Computed values

With r²SCAN, we obtain for the (001) surface of ZrGeO4 [I41/a] an E_vac − E_VBM of 7.82 eV. With r2SCAN+rVV10, we obtain for ordered ZnSnSb₁.₅As₀.₅ [C2, No. 5] an a-axis lattice thermal conductivity at 300 K (r2SCAN, phonon BTE) of 11.05 W m-1 K-1, a component of the lattice thermal conductivity tensor along b at 300 K (DFT-r2SCAN, BTE) of 10.99 W m-1 K-1, a κph ∥ c (300 K, BTE, r2SCAN) of 10.90 W m-1 K-1, a phonon mean free path at which the normalized cumulative κL reaches 0.5 (BTE with r2SCAN, T = 300 K) of 202.3 nm, an isotope-pure κph at T = 300 K, averaged over directions (BTE, r2SCAN) of 11.17 W m-1 K-1 and a τ_4ph⁻¹/τ_tot⁻¹ for heat-carrying modes (r2SCAN-BTE, T = 300 K) of 11.9 %. With r²SCAN, we obtain for ScAlF₆ [P312, No. 149] a formation enthalpy of -4.04 eV per atom. With r²SCAN, we obtain for Ta₃Cu [Pm3̄n, No. 223] a shear elastic modulus of 83 GPa and a Young's modulus of 218 GPa.